An ordered monolayer of the alkyne C10H18 (R-C≡CH → RCC* + ½ H2, R = octyl) on bare Co(0001) (5.44 molecules per nm², 2 per cell) was studied in rev-vdW-DF2 (remark: not checked against measurements; uncertain by about 0.2 μB), where its change in slab spin moment due to the molecular overlayer (ferromagnetic state) equals -1.6 μB per molecule.